crystal  symmetry  method  energy separation between the VBM and the opposite-spin valence band edge [eV]
strontium scandium oxide Sr3Sc4O9  R3, No. 146  a calculation of effective masses (r2SCAN on HSE06's structure, without spin-orbit coupling)  0.00